formula, case, functional, remark, intensity-weighted ⟨ν̃_harm⟩ [cm^-1], ω_harm (D in place of H) [cm^-1]
α-cristobalite SiO2(101) slab bearing 4.9 single silanols (≡Si-OH) per square nanometer of surface, "band of the rock of CH3 bonded to N (mixed with the antisymmetric N-C stretch of CH3 bonded to N; the 3rd highest in wavenumber of 3 such; 2 modes per cell) at the reacting site after the step Hf-O-H* + Hf(NMe2)4 → Hf-O-Hf(NMe2)3* + HNMe2 (earlier: HfCl4 binds at O-H and loses Cl as HCl, then H2O replaces the grafted group's Cl with OH, releasing HCl (three times)), supercell cross-section 1.6 nm²", r2SCAN+rVV10, such values missed their lab check in r2SCAN+rVV10; the product may have lower forms, 1070, 827